* Ba2RuTlO6 (Fm-3m): optB88-vdW (remark: not the ground state; without LO-TO splitting) highest zone-center phonon frequency 677 cm⁻¹